1. In₂CrO₆ in P3̄1m, +3% uniaxial strain along [0001], other dimensions held: MACE-MPA-0+D3(BJ) (machine-learned potential) lowest zone-center optical phonon frequency (negative if imaginary) 53.52 1/cm